First-principles data

baddeleyite-type HfO2, iron in an interstitial position (Fe_i), charge +1, spin 3/2, about Ci symmetry, nucleus: O with 4 Hf at 2.16 to 2.26 Å, 3.11 Å from the atom with the most spin, mean of 2 alike by DD-PBE0 on HSE06 geometries => isotropic ¹⁷O hyperfine constant A_iso 1.31 MHz, ¹⁷O anisotropic hfi parameter (A∥ − a)/2 -0.16 MHz, net unpaired spin inside the atomic Voronoi polyhedron -0.010 electrons
low quartz (SiO2), boron–nitrogen defect pair (B_Si–N_O), charge -1, spin 1/2, about C1 symmetry, nucleus: O with 2 Si at 1.60 to 1.63 Å, 2.73 Å from the atom with the most spin, the lower in isotropic coupling's size of 2 such by DD-PBE0 on HSE06 geometries => isotropic ¹⁷O hyperfine constant A_iso -3.41 MHz, ¹⁷O anisotropic hfi parameter (A∥ − a)/2 -0.99 MHz, ¹⁷O C_Q -5.62 MHz, net unpaired spin inside the atomic Voronoi polyhedron 0.004 electrons
alpha-Al2O3, antimony atom occupying an aluminum lattice site (Sb_Al), charge -3, spin 1/2, about C1 symmetry, nucleus: O with 4 Al at 1.86 to 2.06 Å, 2.92 Å from the atom with the most spin by PBEsol on HSE06 geometries (remark: this charge is never the stable one) => isotropic ¹⁷O hyperfine constant A_iso -42.6 MHz, ¹⁷O anisotropic hfi parameter (A∥ − a)/2 -5.78 MHz, ¹⁷O C_Q 3.21 MHz, net unpaired spin inside the atomic Voronoi polyhedron 0.046 electrons
MgO, nitrogen atom occupying an oxygen lattice site (N_O), charge +2, spin 1/2, about C2v symmetry, nucleus: O with 6 Mg at 2.10 to 2.16 Å, 2.72 Å from the atom with the most spin, mean of 4 alike by PBEsol on HSE06 geometries (remark: this charge is never the stable one) => isotropic ¹⁷O hyperfine constant A_iso -1.61 MHz, ¹⁷O anisotropic hfi parameter (A∥ − a)/2 -5.74 MHz, net unpaired spin inside the atomic Voronoi polyhedron 0.035 electrons